Ge, Mo_{Ge}, at the experimental lattice, charge 0, S = 1, approximate Td symmetry by r2SCAN on HSE06 geometries -> integrated spin density summed over all Ge sites 0.14 electrons, integrated spin density summed over all Mo sites 1.86 electrons
rutile GeO2 (space group P42/mnm), Os on Ge's site, charge +1, spin 3/2, about D2h symmetry by r2SCAN on HSE06 geometries (remark: the ground state is unsure) -> integrated spin density summed over all Ge sites 0.06 electrons, integrated spin density summed over all O sites 0.98 electrons, integrated spin density summed over all Os sites 1.96 electrons
zinc-blende Si₀.₅Ge₀.₅, S_{Si}, quasi-Td defect in the ordered alloy, charge q = +1, spin state S = 1/2 by PBEsol on HSE06 geometries -> integrated spin density summed over all Ge sites 0.64 electrons, integrated spin density summed over all S sites 0.06 electrons, integrated spin density summed over all Si sites 0.30 electrons
cubic Y₂O₃, (N_{O} + Ge_{Y}) complex, net charge +3, electron spin 1/2, host Y site with 6 bonds to O averaging 2.28 Å, symmetry close to C1 by r2SCAN on HSE06 geometries -> integrated spin density summed over all Ge sites -0.01 electrons, integrated spin density summed over all N sites 0.71 electrons, integrated spin density summed over all O sites 0.28 electrons, integrated spin density summed over all Y sites 0.01 electrons
baddeleyite (ZrO₂), (Hf_{Zr} + Ge_{Zr}) complex, +1 charge state, S = 1/2, symmetry close to C1 by DD-PBE0 on HSE06 geometries -> integrated spin density summed over all Ge sites 0.00 electrons, integrated spin density summed over all Hf sites -0.01 electrons, integrated spin density summed over all O sites 1.04 electrons, integrated spin density summed over all Zr sites -0.02 electrons
quartz (SiO₂) (space group P3₂21, No. 154), (Mg_{Si} + Ge_{Si}) complex, -1 charge state, S = 1/2, symmetry close to C1 by r2SCAN on HSE06 geometries (remark: HSE06, which gave the structure, may spread the hole too far) -> integrated spin density summed over all Ge sites -0.01 electrons, integrated spin density summed over all Mg sites -0.01 electrons, integrated spin density summed over all O sites 1.02 electrons, integrated spin density summed over all Si sites 0.00 electrons